Calculated properties

| formula | system | method | remark | result |
|---|---|---|---|---|
| gaseous Zr(NEtMe) | name: (ethylmethylamido)zirconium | B2GP-PLYP-D3(BJ)//ωB97X-D3(BJ) | not checked against measurements; spin-contaminated; an electronic state is unsure | negative-ion vertical detachment energy 0.44 eV |
| gaseous BMe2(NH3) | name: amminedimethylboron | CCSD(T)//ωB97X-D3(BJ) | not checked against measurements; the ion is at best metastable | VDE (anion optimizes to a loose complex of fragments) 0.66 eV |
| gaseous Rh(NH3) | name: amminerhodium | B2GP-PLYP-D3(BJ)//ωB97X-D3(BJ) | not checked against measurements; spin-contaminated; more diffuse functions might bind the anion more; the ion is at best metastable | negative-ion vertical detachment energy 0.02 eV |
| gaseous ScH | name: scandium monohydride | CCSD(T)//ωB97X-D3(BJ) | not checked against measurements | negative-ion vertical detachment energy 0.99 eV |
| gaseous RhOI | name: iodooxorhodium | CCSD(T)//ωB97X-D3(BJ) | not checked against measurements; probably a little low, as the bonds to iodine come out too short | negative-ion vertical detachment energy 3.24 eV |
| gaseous Zr(NEt2)2 | name: bis(diethylamido)zirconium | PBE0-D3(BJ)//ωB97X-D3(BJ) | not checked against measurements | negative-ion vertical detachment energy 0.32 eV |
| gaseous Co(C2Me2)(CO)(NO) | name: (2-butyne)(carbonyl)(nitrosyl)cobalt | PBE0-D3(BJ)//ωB97X-D3(BJ) | not checked against measurements; not a one-electron transition, so may not be a spectrum's first strong band | negative-ion vertical detachment energy 1.43 eV |
| gaseous Mo(CO)2 | name: dicarbonylmolybdenum | PBE0-D3(BJ)//ωB97X-D3(BJ) | not checked against measurements | negative-ion vertical detachment energy 1.41 eV |
| gaseous RhS2 | name: rhodium disulfide | r2SCAN-D4//ωB97X-D3(BJ) | not checked against measurements; a ground state's spin is unsure; lacks the spin-orbit correction | negative-ion vertical detachment energy 2.77 eV |
| gaseous MnO2 | name: manganese dioxide | PBE0-D3(BJ)//ωB97X-D3(BJ) | not checked against measurements; the double hybrid and the other functionals disagree | negative-ion vertical detachment energy 2.59 eV |
| gaseous W(PH3) | name: (phosphine)tungsten | B2GP-PLYP-D3(BJ)//ωB97X-D3(BJ) | not checked against measurements | vertical electron detachment energy of the rearranged anion 1.35 eV |
| gaseous RhCl2(NH2) | name: amidodichlororhodium | B2GP-PLYP-D3(BJ)//ωB97X-D3(BJ) | not checked against measurements | negative-ion vertical detachment energy 3.40 eV |
| gaseous Cu(acac)(NH3) | name: (acetylacetonato)(ammine)copper | B2GP-PLYP-D3(BJ)//ωB97X-D3(BJ) | not checked against measurements; the ion is at best metastable | VDE (anion optimizes to a loose complex of fragments) 0.97 eV |
| gaseous VO2Br | name: bromodioxovanadium | B2GP-PLYP-D3(BJ)//ωB97X-D3(BJ) | not checked against measurements; the double hybrid and the other functionals disagree | negative-ion vertical detachment energy 2.41 eV |
| gaseous GaMe3(AsH3) | name: (arsine)trimethylgallium | ωB97M-V//ωB97X-D3(BJ) | not checked against measurements; the ion is at best metastable | negative-ion vertical detachment energy 1.45 eV |
| gaseous RhClBr2 | name: dibromochlororhodium | PBE0-D3(BJ)//ωB97X-D3(BJ) | not checked against measurements; a ground state's spin is unsure; not a one-electron transition, so may not be a spectrum's first strong band | negative-ion vertical detachment energy 4.45 eV |
| gaseous Mo(PH3) | name: (phosphine)molybdenum | r2SCAN-D4//ωB97X-D3(BJ) | not checked against measurements; the ion is at best metastable | negative-ion vertical detachment energy 0.23 eV |
| gaseous SiH2=NH | name: silanimine | PBE0-D3(BJ)//ωB97X-D3(BJ) | not checked against measurements | negative-ion vertical detachment energy 1.23 eV |
| gaseous SiCl2(NMe2)2 | name: dichlorobis(dimethylamino)silane | ωB97M-V//ωB97X-D3(BJ) | not checked against measurements; the ion is at best metastable | negative-ion vertical detachment energy 1.93 eV |
| gaseous RhBr3 | name: rhodium tribromide | PBE0-D3(BJ)//ωB97X-D3(BJ) | not checked against measurements; a ground state's spin is unsure; not a one-electron transition, so may not be a spectrum's first strong band | negative-ion vertical detachment energy 4.40 eV |
| gaseous SnMe3I | name: iodotrimethyltin | PBE0-D3(BJ)//ωB97X-D3(BJ) | not checked against measurements; probably a little low, as the bonds to iodine come out too short | negative-ion vertical detachment energy 1.86 eV |
| gaseous BMe3(OH2) | name: aquatrimethylboron | PBE0-D3(BJ)//ωB97X-D3(BJ) | not checked against measurements; the ion is at best metastable | VDE (anion optimizes to a loose complex of fragments) 3.16 eV |
| gaseous HfCp2F2 | name: bis(cyclopentadienyl)difluorohafnium | r2SCAN-D4//ωB97X-D3(BJ) | not checked against measurements; more diffuse functions might bind the anion more; the ion is at best metastable | negative-ion vertical detachment energy 0.33 eV |
| gaseous LaMe | name: methyllanthanum | ωB97M-V//ωB97X-D3(BJ) | not checked against measurements; spin-contaminated | negative-ion vertical detachment energy 0.55 eV |
| gaseous HfBr(NMe2) | name: bromo(dimethylamido)hafnium | PBE0-D3(BJ)//ωB97X-D3(BJ) | not checked against measurements | negative-ion vertical detachment energy 0.88 eV |
| gaseous 2-C4F6 | name: hexafluoro-2-butyne | PBE0-D3(BJ)//ωB97X-D3(BJ) | not checked against measurements | negative-ion vertical detachment energy 2.60 eV |
| gaseous HfCl(OEt) | name: chloro(ethoxo)hafnium | PBE0-D3(BJ)//ωB97X-D3(BJ) | not checked against measurements | negative-ion vertical detachment energy 0.89 eV |
| gaseous AlMe2(Me-amd) | name: (N,N'-dimethylacetamidinato)dimethylaluminium | r2SCAN-D4//ωB97X-D3(BJ) | not checked against measurements; the ion is at best metastable | negative-ion vertical detachment energy 0.50 eV |
| gaseous Mo(CO)(PF3) | name: carbonyl(trifluorophosphine)molybdenum | B2GP-PLYP-D3(BJ)//ωB97X-D3(BJ) | not checked against measurements | negative-ion vertical detachment energy 1.81 eV |
| gaseous B(PH3) | name: (phosphine)boron | CCSD(T)//ωB97X-D3(BJ) | not checked against measurements; spin-contaminated | negative-ion vertical detachment energy 1.06 eV |
| gaseous ZnEt2(PMe3) | name: diethyl(trimethylphosphine)zinc | PBE0-D3(BJ)//ωB97X-D3(BJ) | not checked against measurements; the ion is at best metastable | VDE (anion optimizes to a loose complex of fragments) 0.35 eV |
| gaseous CHBr | name: bromomethylene | ωB97M-V//ωB97X-D3(BJ) | not checked against measurements | negative-ion vertical detachment energy 1.72 eV |